Calculated properties

Task: estimate the AM05 result for FeP3O7 (space group C2221) (remark: not the ground state; doubtful).
Answer: mean density of states in a window of roughly ±0.4 eV centred on E_F 0.394 states/eV per atom

Q: What does HSE06 give for La4Pd3Rh (space group P-1)?
A: The mean density of states in a window of roughly ±0.4 eV centred on E_F is 0.571 states/eV per atom.

Task: estimate the r2SCAN result for Mn2Ru2PdPt5Ni6 (space group Fmm2).
Answer: mean density of states in a window of roughly ±0.4 eV centred on E_F 0.677 states/eV per atom, spin polarization near the Fermi level -20.77 % and largest local spin magnetic moment μ_spin 4.008 Bohr magnetons

Q: What does r2SCAN+SOC give for Lu2AsTe (space group P63/mmc)?
A: The mean density of states in a window of roughly ±0.4 eV centred on E_F is 0.374 states/eV per atom.

Task: estimate the r2SCAN result for Pd9NiSb2 (space group P4/mmm).
Answer: mean density of states in a window of roughly ±0.4 eV centred on E_F 0.813 states/eV per atom, spin polarization near the Fermi level -33.18 % and largest local spin magnetic moment μ_spin 1.058 Bohr magnetons

Task: estimate the HSE06 result for Mn7Ga2O6 (space group C2/m).
Answer: mean density of states in a window of roughly ±0.4 eV centred on E_F 0.134 states/eV per atom, spin polarization near the Fermi level 55.18 % and largest local spin magnetic moment μ_spin 4.280 Bohr magnetons

Task: estimate the r2SCAN result for ZrTiPd2Si2 (space group P-4m2) (P-4m2-ordered, unlike-pair fraction 33%).
Answer: mean density of states in a window of roughly ±0.4 eV centred on E_F 0.701 states/eV per atom and relative energy vs. the P-4m2 ordering with 100% heteroatomic pairs 567.2 meV per atom

Q: What does r2SCAN give for triiron boride (space group I-42m)?
A: The mean density of states in a window of roughly ±0.4 eV centred on E_F is 0.550 states/eV per atom, the spin polarization near the Fermi level is -33.23 % and the largest local spin magnetic moment μ_spin is 2.671 Bohr magnetons.

Task: estimate the optB88-vdW result for NbRh (space group Pmma).
Answer: mean density of states in a window of roughly ±0.4 eV centred on E_F 0.913 states/eV per atom

Task: estimate the r2SCAN-L result for Sc2In3B2N7 (space group I4mm).
Answer: mean density of states in a window of roughly ±0.4 eV centred on E_F 0.287 states/eV per atom

Task: estimate the r2SCAN-L result for TaPb2 (space group Fddd).
Answer: mean density of states in a window of roughly ±0.4 eV centred on E_F 0.542 states/eV per atom

Q: What does SG4 give for MoPtB2 (space group Pnma)?
A: The mean density of states in a window of roughly ±0.4 eV centred on E_F is 0.276 states/eV per atom.

Q: What does r2SCAN give for Ta8Ru3In (space group P4/mmm)?
A: The mean density of states in a window of roughly ±0.4 eV centred on E_F is 0.815 states/eV per atom.

Task: estimate the PBEsol result for W6Si3C2N (space group P2) (ε_biax = +1% in the (001) plane, all other strains zero).
Answer: mean density of states in a window of roughly ±0.4 eV centred on E_F 0.476 states/eV per atom, strain energy 4.991 meV per atom and mean in-plane stress (negative in compression) 5.994 GPa

Q: What does PBEsol give for VPdPt (space group Pmmm)?
A: The mean density of states in a window of roughly ±0.4 eV centred on E_F is 0.768 states/eV per atom.

Q: What does r2SCAN give for Nb2WVO8 (space group Cmmm) (remark: not the ground state)?
A: The mean density of states in a window of roughly ±0.4 eV centred on E_F is 0.438 states/eV per atom and the spin polarization near the Fermi level is 2.04 %.

Q: What does r2SCAN+D3(BJ) give for Ag2BiF8 (space group C2/m)?
A: The mean density of states in a window of roughly ±0.4 eV centred on E_F is 0.354 states/eV per atom.

Task: estimate the BEEF-vdW result for SrMn2Al9 (space group P6/mmm).
Answer: mean density of states in a window of roughly ±0.4 eV centred on E_F 0.458 states/eV per atom, spin polarization near the Fermi level -28.53 % and largest local spin magnetic moment μ_spin 1.448 Bohr magnetons

Task: estimate the LDA result for CrAu2 (space group I4/mmm) ([001] axis strained uniaxially by -1.2%).
Answer: mean density of states in a window of roughly ±0.4 eV centred on E_F 0.740 states/eV per atom, largest local spin magnetic moment μ_spin 3.245 Bohr magnetons, MAE (positive for easy axis) -0.018 meV per atom, magnetocrystalline anisotropy constant K (K > 0 for an easy axis) -0.180 MJ/m³, m_L (most magnetic element) -0.045 Bohr magnetons and strain energy 1.324 meV per atom

Task: estimate the GFN1-xTB (tight binding) result for NbMoWReSe8 (space group Pmm2) (ε_biax = +1.5% in the (010) plane, all other strains zero).
Answer: mean density of states in a window of roughly ±0.4 eV centred on E_F 0.501 states/eV per atom, strain energy 3.472 meV per atom and mean in-plane stress (negative in compression) 1.770 GPa

Q: What does PBEsol give for Ta2Nb4As3Sb3 (space group Cm)?
A: The mean density of states in a window of roughly ±0.4 eV centred on E_F is 0.323 states/eV per atom.

Q: What does r2SCAN give for FeTi2S4 (space group Fd-3m) (at a pressure of 4 GPa)?
A: The mean density of states in a window of roughly ±0.4 eV centred on E_F is 0.687 states/eV per atom, the spin polarization near the Fermi level is 9.40 % and the largest local spin magnetic moment μ_spin is 2.650 Bohr magnetons.

Q: What does MS-PBEl give for Hf3SnS5Te3 (space group P3m1)?
A: The mean density of states in a window of roughly ±0.4 eV centred on E_F is 0.289 states/eV per atom.

Task: estimate the rVV10 result for C14H8AuBi6O2 (space group P-1) (at a pressure of 3 GPa).
Answer: mean density of states in a window of roughly ±0.4 eV centred on E_F 0.132 states/eV per atom